Computed values

r2SCAN gives Nb5Bi4 in I4/m a mean Nb Bader volume of 17.7 Å3 and a mean Bi Bader volume of 29.4 Å3.
r2SCAN+rVV10 predicts that monoclinic C10H16O2 in P21 has a mean C Bader volume of 8.3 Å3, a mean H Bader volume of 6.3 Å3 and a mean O Bader volume of 15.1 Å3.
r2SCAN+rVV10 predicts that double perovskite Cs2NaYCl6 has a mean Cs Bader volume of 38.5 Å3, a mean Na Bader volume of 8.6 Å3, a mean Y Bader volume of 13.5 Å3 and a mean Cl Bader volume of 33.7 Å3.
r2SCAN gives monoclinic Sr2Rh2Sn intermetallic in C2/c a mean Sr Bader volume of 19.6 Å3, a mean Rh Bader volume of 27.4 Å3 and a mean Sn Bader volume of 28.5 Å3.
r2SCAN predicts that α-Ca3Al2N4 has a mean Ca Bader volume of 12.8 Å3, a mean Al Bader volume of 3.9 Å3 and a mean N Bader volume of 18.9 Å3.
r2SCAN predicts that Sr3P14 in P21/c has a mean Sr Bader volume of 20.5 Å3 and a mean P Bader volume of 24.6 Å3.
r2SCAN predicts that tetragonal Ni12GaSb3 (nickel gallium antimonide) in P4/mmm has a mean Ni Bader volume of 11.3 Å3, a mean Ga Bader volume of 11.4 Å3 and a mean Sb Bader volume of 16.0 Å3.
r2SCAN predicts that orthorhombic MgTiZn4 intermetallic in Pmmm has a mean Mg Bader volume of 6.1 Å3, a mean Ti Bader volume of 12.1 Å3 and a mean Zn Bader volume of 18.8 Å3.
r2SCAN predicts that orthorhombic YScHf2N4 (yttrium scandium hafnium nitride) in Imma has a mean Y Bader volume of 12.3 Å3, a mean Sc Bader volume of 9.4 Å3, a mean Hf Bader volume of 11.1 Å3 and a mean N Bader volume of 13.5 Å3.
r2SCAN+rVV10 gives monoclinic C12H13FO4 in P21 a mean C Bader volume of 8.8 Å3, a mean H Bader volume of 5.9 Å3, a mean O Bader volume of 16.3 Å3 and a mean F Bader volume of 16.9 Å3.
r2SCAN predicts that monoclinic AgVOF4 in P21/c has a mean Ag Bader volume of 17.8 Å3, a mean V Bader volume of 6.4 Å3, a mean O Bader volume of 14.5 Å3 and a mean F Bader volume of 13.1 Å3.
r2SCAN gives Hf3NbGa2 in Cmmm a mean Hf Bader volume of 16.6 Å3, a mean Nb Bader volume of 19.9 Å3 and a mean Ga Bader volume of 21.3 Å3.
r2SCAN predicts that hexagonal FeGaCm3S7 in P63 has a mean Fe Bader volume of 10.6 Å3, a mean Ga Bader volume of 11.6 Å3, a ⟨V_Bader⟩(Cm) of 19.2 Å3 and a mean S Bader volume of 25.2 Å3.
r2SCAN+rVV10 predicts that CdSb2 in P43212 has a mean Cd Bader volume of 27.9 Å3 and a mean Sb Bader volume of 39.0 Å3.
r2SCAN+rVV10 predicts that monoclinic In2Ga3Bi2 intermetallic in C2/m has a mean In Bader volume of 24.8 Å3, a mean Ga Bader volume of 20.5 Å3 and a mean Bi Bader volume of 31.5 Å3.
r2SCAN gives orthorhombic MnPd14Zn intermetallic in Amm2 a mean Mn Bader volume of 10.8 Å3, a mean Pd Bader volume of 15.4 Å3 and a mean Zn Bader volume of 11.5 Å3.